Calculated properties

Task: estimate the r2SCAN result for Co₃Ir₃MoTa (Pm) (remark: doubtful: it includes the strain energy of another functional's geometry).
Answer: formation energy from the elements -0.29 eV/atom

Q: What does PW91 give for Nb₃HfO₈ (Immm) (remark: doubtful: it includes the strain energy of another functional's geometry)?
A: The formation energy from the elements is -2.73 eV/atom.

Q: What does PBEsol give for B₂NP (P3m1)?
A: The formation energy from the elements is -0.32 eV/atom.

Q: What does PBE+D3(BJ) give for ordered In₀.₅Ga₀.₅Se₀.₇₅Te₀.₂₅ (Cm)?
A: The formation energy from the elements is -0.44 eV/atom.

Task: estimate the PBEsol result for Ag₄Au (R-3m).
Answer: formation energy from the elements -0.02 eV/atom

Task: estimate the PBE+D3(BJ) result for HfSiTe (P4/nmm).
Answer: formation energy from the elements -0.78 eV/atom

Task: estimate the PBE result for Ga₃N₂P (P3m1) (remark: doubtful: it includes the strain energy of another functional's geometry).
Answer: formation energy from the elements -0.23 eV/atom

Q: What does PBEsol give for Sr₄GeBr₄ (P-43m)?
A: The formation energy from the elements is -1.50 eV/atom.

Task: estimate the rev-vdW-DF2 result for Ni₄HfSc (F-43m) (remark: doubtful: it includes the strain energy of another functional's geometry).
Answer: formation energy from the elements -0.52 eV/atom

Q: What does WC give for Pb2SSe (Pmm2) (remark: doubtful)?
A: The formation energy from the elements is -0.61 eV/atom.

Q: What does r2SCAN give for GeZrO₃ (Amm2) (remark: doubtful: it includes the strain energy of another functional's geometry)?
A: The formation energy from the elements is -2.49 eV/atom.

Task: estimate the PET-OMat-S (machine-learned potential) result for GdB₃C₃ (R3m).
Answer: formation energy from the elements -0.12 eV/atom

Q: What does MACE-MPA-0 (machine-learned potential) give for CsO3Cl (P21/m)?
A: The formation energy from the elements is -0.94 eV/atom.
In the lab, CsO3Cl (R3m) shows a formation enthalpy of -395.8 kJ/mol (single crystal, 298 K).

Q: What does PET-OMat-S (machine-learned potential) give for Li2H2SbCl (Pm)?
A: The formation energy from the elements is -0.59 eV/atom.

Q: What does r2SCAN+rVV10 give for In₃BiSe₂Te₄ (R3m) (remark: doubtful: it includes the strain energy of another functional's geometry)?
A: The formation energy from the elements is -0.41 eV/atom.

Task: estimate the TPSS result for ordered Hf₀.₅Ti₀.₅N (C2/m) (C2/m-type ordering) (remark: doubtful: it includes the strain energy of another functional's geometry).
Answer: formation energy from the elements -1.82 eV/atom